## AuSc₂Tc (space group Fm-3m, No. 225)
r2SCAN results
shear modulus G: 56 GPa
tensile modulus: 147 GPa

## BeMgN₄Si₂ (space group Pmn2₁, No. 31)
r²SCAN, harmonic results
lowest optical phonon frequency ω_opt(Γ) in r2SCAN (< 0 if imaginary): 247 cm⁻¹
r2SCAN wavenumber of the highest optical mode at Γ excluding the non-analytical term: 912 cm⁻¹
wavenumber of the lowest-lying phonon that doubles the primitive unit cell at the r2SCAN level (negative for an unstable mode): 124 cm⁻¹
largest-magnitude imaginary frequency in the r2SCAN phonon spectrum (shown as negative, 0 if none): 0 cm⁻¹
phonon cutoff frequency from r2SCAN: 1050 cm⁻¹
r2SCAN phonon frequency averaged over all modes: 577 cm⁻¹

## CaO₁₆Sb₈Zn₃ (space group P2, No. 3)
r²SCAN+rVV10 results
net magnetization: 0.0 Bohr magnetons per atom

## 2H-vanadium(IV) sulfide (space group P6₃/mmc, No. 194)
r²SCAN+rVV10 results
ΔHf: -1.1 eV atom⁻¹

## As₃Ge (space group R-3m, No. 166)
r2SCAN results
V/N: 22 Å³ per atom

## thortveitite-type magnesium diarsenate
a calculation of effective masses (r²SCAN on HSE06's structure, without spin-orbit coupling) results
splitting between the top two valence bands at the VBM: 0.39 eV

## AlBaO₆TiY (space group Pc, No. 7), (100) slab
r2SCAN results
remark: may be polar
γ_surf: 1.1 J/m2

## As₂Mg₂Pb (space group P-3m1, No. 164)
r2SCAN results
r2SCAN high-frequency relative permittivity: 15.00

## CoBO3 (space group R-3c)
HSE06 results
theoretical electronic band gap: 3.3 eV

## Cu3Zn2S5 (space group R3m), (11-20) surface
r2SCAN results
electron work function: 6.0 eV

## Bi2MnTiO6 (space group Pc)
r²SCAN+U results
bulk modulus: 60 GPa

## tetragonal tungsten silicide, spin-orbit: if heavy
Ziman's formula (on r²SCAN's electron-phonon coupling, with PBEsol's spin-orbit correction) results
temperature coefficient of the phonon-limited resistivity at 300 K (r2SCAN, with any spin-orbit correction): 0.420 % per K

## Au₄Be₃ (space group R3, No. 146)
r2SCAN results
ΔHf: -0.1 eV atom⁻¹

## GaInSe₂Te₃ (space group Cm, No. 8)
r2SCAN results
bulk modulus: 13 GPa

## Mg2Zn5Al2O14H14Br4Cl2F4 (space group P-1)
r²SCAN+rVV10 with independent particles and HSE06's gap, at long wavelengths results
zero-frequency birefringence at the independent-particle level: 0.619
long-wavelength refractive index (IPA): 1.82

## Hg₂PdPt (space group I4/mmm, No. 139), (100) slab
r2SCAN results
γ_surf: 0.9 J/m2

## Ba₃SiTe₅ (space group Pnma, No. 62)
r²SCAN+rVV10 results
shear modulus G: 14 GPa
tensile modulus: 37 GPa

## Ga₃GeMn₄ (space group I4/mmm, No. 139)
r2SCAN results
ΔHf: -0.2 eV atom⁻¹

## tantalum disulphide (TaS₂) (space group P6₃/mmc, No. 194)
r2SCAN results
spin polarization of the current (negative for minority spin): 16 %
lowest intraband plasma frequency over all polarization directions: 0.95 eV
maximum plasma frequency over all directions: 2.50 eV
ρλ figure of merit: 31.2 10⁻¹⁶ Ω m²
resistivity times electron mean free path along the axis where the product is smallest: 22.8 10⁻¹⁶ Ω m²
resistivity–mean free path product along the least favorable axis: 117.5 10⁻¹⁶ Ω m²

## kyawthuite (bismuth antimonate) (space group C2/c, No. 15)
HSE06 results
theoretical direct gap Eg^dir: 4.57 eV

## Ga₂GeTe₂ (space group R3m, No. 160), temperature: 300
r²SCAN+rVV10 results
average lattice thermal conductivity κL at 300 K without isotope scattering (Boltzmann transport equation, r2SCAN): 11.94 W/(m K)
four-phonon contribution to the total scattering rate of heat-carrying phonons at 300 K (BTE, r2SCAN): 11.0 %
Λ50 at 300 K (phonon BTE, r2SCAN): 91.0 nm

## Co₄LuZr (space group F-43m, No. 216)
PBEsol results
shear modulus G: 82 GPa
tensile modulus: 216 GPa

## Ru4Si3 (space group I4/mmm)
r2SCAN results
calculated density: 9.22 g/cm3
energy above the convex hull of competing phases: 28 meV atom⁻¹
cohesive energy: 6.14 eV atom⁻¹
DOS(EF): 0.57 per eV per atom

## K₂SnSi₃O₉·H₂O (space group P2₁2₁2₁, No. 19)
G0W0 with spin-orbit coupling results
theoretical electronic band gap: 7.6 eV

## Tc2IrN (space group P-6m2)
r2SCAN results
ΔHf: -0.2 eV atom⁻¹

## tungsten tetraboride (WB₄) (space group P6₃/mmc, No. 194)
r2SCAN results
calculated density: 9.13 g/cm3
energy above the convex hull of competing phases: 8 meV atom⁻¹
cohesive energy: 6.79 eV atom⁻¹
DOS(EF): 0.09 per eV per atom

## Hf₅TiZr₃ (space group P-62m, No. 189)
r2SCAN results
ΔHf: 0.1 eV atom⁻¹

## OsTe₃ (space group Pnnm, No. 58), (100) slab
r²SCAN+rVV10 results
electron work function: 4.7 eV

## Al2(CN2)3 (space group R-3c), (10-11) surface
r2SCAN results
γ_surf: 0.7 J/m2

## IrNb₆Si (space group P-4m2, No. 115), spin-orbit: if heavy
Eliashberg theory (on r²SCAN's linear response, with PBEsol's spin-orbit correction) results
Tc (isotropic Migdal–Eliashberg): 4.9 K
superconducting transition temperature from anisotropic Eliashberg theory in r2SCAN, including any correction for spin-orbit coupling: 5.5 K
EPC constant λ: 0.66
logarithmic moment ω_log of the Eliashberg spectral function at the r2SCAN level, after any spin-orbit correction: 19.8 meV
Sommerfeld coefficient γ (r2SCAN, SOC-corrected where applicable): 24.89 mJ/(mol K²)
clean-limit λL (r2SCAN, SOC-corrected where applicable): 109 nm

## AgZn₃ (space group R-3m, No. 166), (10-11) slab
r2SCAN results
electron work function: 4.5 eV

## CuSc2InS4 (space group R3m)
r2SCAN results
theoretical electronic band gap: 1.0 eV